First-principles data

r2SCAN predicts that Mg2CdS2Te (Cmc21) (+3% (001) biaxial strain) has an energy relative to the unstrained structure of 11.92 meV/atom and a mean in-plane stress σ_∥ (positive = tensile) of 2.376 GPa.
PET-MAD-S 1.6 (machine-learned potential) predicts that NaLi3Au4Br8 (R-3m) (+2.4% biaxial strain in the (0001) plane) has an energy relative to the unstrained structure of 2.145 meV/atom and a mean in-plane stress σ_∥ (positive = tensile) of 0.489 GPa.